Pb5 S5 Sn1 Te1 (P3m1, no. 156) by TM -> enthalpy of formation -0.48 eV atom⁻¹
Ag2 Si1 Te4 Zn1 (I-42m, no. 121) by PBEsol -> enthalpy of formation -0.10 eV atom⁻¹
Au3 Pt2 Y1 (Imm2, no. 44) by MACE-MPA-0 (machine-learned potential) -> enthalpy of formation -0.59 eV atom⁻¹
HfPdCoSi2 (I-4m2) by PBEsol -> enthalpy of formation -0.74 eV atom⁻¹
Ba2AlNbO6 (barium aluminum niobate) (Fm-3m, no. 225) by LDA (remark: doubtful: it includes the strain energy of another functional's geometry) -> enthalpy of formation -3.35 eV atom⁻¹
Br1 Ca1 N1 Sr1 (P2/m, no. 10) by PBEsol -> enthalpy of formation -1.47 eV atom⁻¹
ordered In0.75Al0.25As (P-43m, no. 215) by r2SCAN -> enthalpy of formation -0.44 eV atom⁻¹
Be1 Ca3 N2 O1 (P4/mmm, no. 123) by PBEsol -> enthalpy of formation -1.63 eV atom⁻¹
Pd1 Pt6 Ti1 (P4/mmm, no. 123) by PBEsol -> enthalpy of formation -0.50 eV atom⁻¹
Au2CaSnSe2Te2 (C2) by r2SCAN (remark: doubtful: the cells may differ in a second way, such as a distortion that only some of them made, so their differences needn't come from the stated change) -> enthalpy of formation -0.61 eV atom⁻¹
SrLaSi4 (I-4m2) by PBEsol -> enthalpy of formation -0.59 eV atom⁻¹
N2 S1 Sb1 Ti4 (P-6m2, no. 187) by HSE06 -> enthalpy of formation -1.41 eV atom⁻¹